Calculated properties

Formula, Space group, Case, Theory, Remark, Result
6H-SiC, -, p-type transport, HSE06+SOC, -, highest power factor over relaxation time (600 K) 32 ×10¹⁰ W/(m K² s); highest power factor over relaxation time (900 K) 56 ×10¹⁰ W/(m K² s)
V₃Au₂, No. 139, -, r²SCAN, -, Neel temperature 549 K; mean field temperature 980 K; Curie Weiss temperature 182 K; magnon bandwidth 503 meV; fastest magnon speed 67 km/s
CaMnMo2O8, I-4m2, -, r2SCAN+SOC, -, magnetic anisotropy constant -0.0019 MJ/m³; magnetic anisotropy energy -0.0020 meV per magnetic atom
Ca₈Ir₂Pd, No. 8, 193Ir Mössbauer parameters, r²SCAN, -, quadrupole splitting (Ir) -1.67 mm/s; field gradient Vzz (Ir) -10.8 ×10²¹ V/m²; field gradient's asymmetry (Ir) 0.20
GeSi₃, No. 115, -, r²SCAN, signs depend on the cell's orientation, Pockels coefficient (r13) -0.02 pm/V; Pockels coefficient (r51) -0.01 pm/V
C₁₆H₂₈CoN₂O₈, No. 2, -, r2SCAN+rVV10, -, mean Bader basin volume (N) 8.6 Å³; mean Bader basin volume (H) 5.9 Å³; mean Bader basin volume (Co) 10.1 Å³; mean Bader basin volume (C) 7.1 Å³; mean Bader basin volume (O) 14.5 Å³
CrPdAu₂, No. 225, -, r2SCAN+SOC, -, "orbital moments (spins along c, Cr) -0.022 μB; orbital moments (spins along c, Pd) 0.011 μB; orbital moments (spins along a, Cr) -0.010 μB; orbital moments (spins along a, Pd) 0.015 μB"
Sr₁₂Pd₆In, No. 204, -, r²SCAN, -, quadrupole coupling size (Pd) 95.8 MHz; highest NQR line (Pd) 26.0 MHz
AlPO₄ (10−12) (berlinite structure) with a NiAl (110) overlayer, -, -, r2SCAN+rVV10 with HSE06 band edges, -, electron barrier 3.00 eV
CuIrTeO₆, No. 15, -, r2SCAN+U, -, quadrupole coupling size (Ir) 365 MHz; highest NQR line (Ir) 184 MHz
Zr6CoZn, I4/mmm, -, r2SCAN+SOC, -, magnetic anisotropy constant -0.041 MJ/m³; magnetic anisotropy energy -0.042 meV per magnetic atom
PbI₂/BiBrTe vdW heterojunction, -, -, r2SCAN+rVV10 with HSE06 band edges, -, electron barrier from the lower sheet into the upper 0.280 eV
Rh₂IrTe₆, No. 12, -, r²SCAN, -, field gradient Vzz (Ir) 8.73 ×10²¹ V/m²; field gradient's asymmetry (Ir) 0.35; quadrupole coupling size (Ir) 172 MHz; highest NQR line (Ir) 87.9 MHz
ErIr₃B₂, No. 191, CB electrons, HSE, -, highest power factor over relaxation time (300 K) 0.65 ×10¹⁰ W/(m K² s); highest power factor over relaxation time (600 K) 2.9 ×10¹⁰ W/(m K² s); highest power factor over relaxation time (900 K) 7.4 ×10¹⁰ W/(m K² s)
TiTaC, No. 156, -, r²SCAN, -, lowest plasmon 19.12 eV; width of hyperbolic range 0.00 eV
La₂(C₃H₂O₆)₃·6H₂O, No. 155, -, r2SCAN+rVV10, -, "rms displacement at 298 K (O, c) 0.159 Å; rms displacement at 298 K (O, perpendicular to c) 0.156 Å"
V3O7, P21, -, r2SCAN+U, -, net magnetic moment 0.10 μB per atom
Na₆Ge₂S₇, No. 15, CB electrons, HSE06+SOC, -, Seebeck coefficient at 300 K (doping 1e+20 per cm³) -56 μV/K; Seebeck coefficient at 300 K (doping 1e+21 per cm³) 15 μV/K
HfPt₂Au, No. 123, -, r²SCAN, -, field gradient Vzz (Au) 19.5 ×10²¹ V/m²; field gradient's asymmetry (Au) 0.00; quadrupole coupling size (Au) 257 MHz; highest NQR line (Au) 129 MHz
Hf₅Ru₄Ir, No. 123, 193Ir Mössbauer parameters, r²SCAN, -, quadrupole splitting (Ir) -1.15 mm/s; field gradient Vzz (Ir) -7.46 ×10²¹ V/m²; field gradient's asymmetry (Ir) 0.00
ScCrC2, P63/mmc, -, r2SCAN+SOC, -, magnetic anisotropy constant 0.072 MJ/m³; magnetic anisotropy energy 0.019 meV per magnetic atom
Mg₂IrSi, No. 194, 193Ir Mössbauer parameters, r²SCAN, -, quadrupole splitting (Ir) -0.65 mm/s; field gradient Vzz (Ir) -4.20 ×10²¹ V/m²; field gradient's asymmetry (Ir) 0.00
Fe₂GeO₅, No. 63, -, r2SCAN+SOC, -, "orbital moments (spins along c, Fe) 0.017 μB; orbital moments (spins along [3 −4 0], Fe) 0.016 μB"
TaSe₄Cl₆, No. 2, -, HSE, -, calculated band gap 1.11 eV